Calculated properties

RuSi (space group Pnma) was studied in hybrid DFT (HSE06), where its mean density of states in a window of roughly ±0.2 eV centred on EF equals 0.403 states/eV per atom.

Within rVV10, VClBr3 (space group Pmn21) (at 2 GPa) is found to have a net spin moment of 0.20 μB/atom.

Ca2NI (space group P6_3/mmc) (+3% biaxial strain in the (10-10) plane) was studied in DFT (PBEsol), where its strain energy equals 13.35 meV atom⁻¹ and its ⟨σ∥⟩ (tension positive) equals 3.070 GPa.

NbScSr2O6 (space group R-3) (on the lattice of Sr2ScBiO6) was studied in hybrid DFT (HSE06), where its computed energy gap equals 4.46 eV.

Within PET-OMAD-S (machine-learned potential), GaAl2P3 (space group R3) is found to have a formation energy from the elements of -0.51 eV/atom.

SnCdNaCsS4 (space group I-4) was studied in hybrid DFT (HSE06), where its formation energy from the elements equals -0.93 eV/atom.

Within HSE03, NiRuY4 (space group I422) is found to have a mean density of states in a window of roughly ±0.4 eV centred on EF of 0.957 states/eV per atom.

AlInP2 (space group R3m) was studied in DFT (r2SCAN) (remark: without LO-TO splitting), where its maximum zone-center phonon frequency (no LO-TO splitting) equals 446 cm^-1.

Within sX-LDA, AlLa3O (space group Pm-3m) is found to have a mean density of states in a window of roughly ±0.2 eV centred on EF of 0.370 states/eV per atom.

Ba2Zn2AsSbF2 (space group P4mm) (-1% uniaxial strain along [100]) was studied in DFT (r2SCAN), where its unit-cell parameter c equals 9.761 angstrom, its mass density equals 5.849 g/cm³, its nearest-neighbor distance averaged over all atoms equals 2.634 angstrom, its shortest F–X distance (X in the first shell) equals 2.628 angstrom, its longest center-to-vertex distance in the F coordination polyhedron equals 2.657 angstrom and its mean lateral strain ε_lat equals 0.282 %.

Within DFT (r2SCAN), Zr3Si4C7 (space group R3m) is found to have a formation energy from the elements of -0.15 eV/atom.

Within DFT (r2SCAN), Co5Ag2 (space group I4/mmm) (remark: doubtful: it relaxed to a cell whose proportions differ from the given one's by over 8%) is found to have a net spin moment of 1.36 μB/atom.